Simulation summary

crystal, space group, functional, result, experiment
C2Y, "P6/mmm, No. 191", DFT (PBEsol), crystal density 6.476 g/cm3; mean nearest-neighbour distance 1.986 Å; cell length a 2.922 Å; lattice parameter c 3.917 Å; average nearest-neighbor distance at the 3-coordinate C site 1.687 Å, "C2Y (tetragonal, I4/mmm): density = 4.53 g/cm³"
CuNaSi, "P63/mmc, No. 194", DFT (PBEsol), crystal density 3.246 g/cm3; mean nearest-neighbour distance 2.565 Å; cell length a 3.932 Å; lattice parameter c 8.760 Å; average nearest-neighbor distance at the 12-coordinate Na site 3.154 Å, -
AlInP2, P-4m2, DFT (PBEsol), crystal density 3.726 g/cm3; mean nearest-neighbour distance 2.419 Å; avg. distance from In to its 4 NNs 2.525 Å; avg. distance from Al to its 4 NNs 2.383 Å, -
ordered CuI0.5Br0.5, "P-4m2, No. 115", DFT (PBEsol), crystal density 5.766 g/cm3; mean nearest-neighbour distance 2.478 Å; avg. distance from Br to its 4 NNs 2.455 Å; avg. distance from I to its 4 NNs 2.546 Å, -